Calculated properties

Compound & Space group & System & Method & Remark & Result & expt. \\
\hline
Rh$_{3}$Pt$_{7}$ & C2/m, no. 12 & (100) surface, 13.7 Å slab & hybrid DFT (HSE06) & - & electronic density of states near the Fermi level (within about 0.2 eV) 0.967 states/eV per atom & - \\
CrN & I4/m, no. 87 & (101) surface, 8.5 Å slab & DFT-PBEsol & - & surface energy σ 1.71 J/m² & - \\
K2VBr6 & C2/m & (001) surface, 5.9 Å film & r2SCAN+D3(BJ)-ATM & - & maximum site-projected spin moment 1.086 Bohr magnetons & - \\
TaCo2Al & Fm-3m & - & PBEsol+DMFT & - & largest long-lived d-shell local moment in the paramagnetic state 0.475 Bohr magnetons; largest equal-time local magnetic moment of any d shell 1.448 Bohr magnetons & - \\
W$_{2}$Mo$_{3}$S$_{4}$Se$_{6}$ & Cm, no. 8 & sheet, 1-layer slab & r2SCAN+D3(BJ) & - & energy of cleavage 0.45 J/m² & - \\
SrFe$_{2}$NAs & Cmcm, no. 63 & (100) surface, 7.7 Å slab & hybrid DFT (HSE06) & - & calculated electronic band gap 0.00 eV & - \\
BaRuRhP$_{2}$ & I$\bar{4}$m2, no. 119 & - & PET-MAD-S 1.6 (machine-learned potential) & - & heat of formation -1.12 eV per atom & - \\
YMoN$_{3}$ & Pmc2$_{1}$, no. 26 & - & DFT (r2SCAN) & - & atomic volume 13.0 Å^3/atom & - \\
Zn$_{2}$SiO$_{4}$ phase II & - & Si-site Cr (Cr$_{Si}$), substitution level 1/4 & hybrid DFT (HSE06) & - & calculated width of the largest electronic gap close to E$_{F}$ 3.413 eV; calculated E$_{LUMO}$ − E$_{HOMO}$ 3.413 eV; net magnetic moment of the simulation cell (spin only) 2 Bohr magnetons; maximum site-projected spin moment 1.646 Bohr magnetons & undoped Zn2SiO4 (willemite, R-3): band gap 5.4 eV \\
Zn$_{2}$SnSe$_{4}$ & P$\bar{4}$2m, no. 111 & neutral Se vacancy (V$_{Se}$), supercell size: 28 atoms & DFT (r2SCAN) & - & average outward relaxation of the first-neighbor shell around the defect 0.176 angstrom; displacement d$_{max}$ of the most displaced host atom 0.519 angstrom & - \\
La$_{3}$GeSe$_{2}$ & Immm, no. 71 & neutral La vacancy (V$_{La}$) (site 2 of 2), supercell size: 30 atoms & DFT-PBEsol & - & electronic density of states near the Fermi level (within about 0.4 eV) 0.364 states/eV per atom & - \\
zinc-blende BeSe & F-43m & Ge substituting for Se, 1 in 27 & BEEF-vdW & - & calculated width of the largest electronic gap close to E$_{F}$ 1.520 eV; calculated E$_{LUMO}$ − E$_{HOMO}$ 0.000 eV & undoped BeSe (F-43m): band gap 4.0 eV \\
Hf$_{3}$WAl$_{8}$ & R3m, no. 160 & - & DFT (r2SCAN) & - & electronic density of states near the Fermi level (within about 0.4 eV) 0.454 states/eV per atom & - \\
Ca$_{3}$SbBr$_{3}$ & Pm$\bar{3}$m, no. 221 & neutral Br antisite on the Sb site (Br$_{Sb}$), 28-atom host supercell, chemical potentials taken from the elemental phases & hybrid DFT (HSE06) & doubtful: it includes the strain energy of another functional's geometry & defect formation enthalpy ΔH$_{f}$ 1.79 eV & - \\
Nb$_{3}$AsP$_{2}$ & Fdd2, no. 43 & (010) surface, 3.6 Å slab & DFT-PBEsol & - & surface energy σ 2.26 J/m² & - \\
CaPd$_{2}$Zn$_{2}$ & I4/mmm, no. 139 & neutral Zn vacancy (V$_{Zn}$) (4-fold site), supercell size: 30 atoms & DFT-PBEsol & - & electronic density of states near the Fermi level (within about 0.4 eV) 0.327 states/eV per atom & - \\
YNiAu & P2$_{1}$/c, no. 14 & (001) surface, 10.3 Å slab & r2SCAN+rVV10 & - & calculated electronic band gap 0.00 eV & - \\
TlNiGaF$_{6}$ & P312, no. 149 & - & DFT-PBEsol & - & m$_{e}$* 4.02 m_e & - \\
Ag$_{3}$Zn$_{4}$Al$_{2}$ & C2/m, no. 12 & neutral Ag vacancy (V$_{Ag}$) (next to 2 Ag, 3 Al and 7 Zn), supercell size: 36 atoms & DFT (LDA) & - & electronic density of states near the Fermi level (within about 0.4 eV) 0.319 states/eV per atom & - \\
TiNiGe & - & (110) film, thickness ≈ 8 Å, indices referred to the ordered cell, Si substituted for the outermost Ge & optB88-vdW & - & ionization energy 3.84 eV & - \\
TaSe$_{2}$ & Cm, no. 8 & Se-site I (I$_{Se}$) (site 1 of 2), substitution level 1/24 & HSE06+D3(BJ) & doubtful: the cell isn't fully relaxed & substitutional energy -0.37 eV & - \\
Ag$_{2}$CuAsS$_{4}$ & I$\bar{4}$, no. 82 & - & DFT (r2SCAN) & - & length of lattice vector a 5.696 angstrom; unit-cell edge length c 10.34 angstrom & - \\
SrNiCu$_{2}$ & R3m, no. 160 & neutral Ni vacancy (V$_{Ni}$), 32-atom host supercell, chemical potentials taken from the elemental phases & PET-OMat-S (machine-learned potential) & - & defect formation enthalpy ΔH$_{f}$ 0.60 eV & - \\
Ag$_{2}$Cu$_{5}$ & R$\bar{3}$m, no. 166 & (0001) surface, 14.8 Å slab & vdW-DF2 & doubtful & electron work function 4.93 eV & - \\